First-principles data

Ti-Mo-Fe compound Ti2MoFe6 in No. 194, (0001) facet
functional: DFT-r2SCAN
surface energy: 2.58 J/m²